{"formula": "Ba2Cu2HfSeS4", "sg": "No. 12", "xc": "LDA", "remark": "doubtful: it includes the strain energy of another functional's geometry", "mixing energy relative to Ba2Cu2HfS5 and Ba2Cu2HfSe5 in the C2/m structure [meV/atom]": 13.13}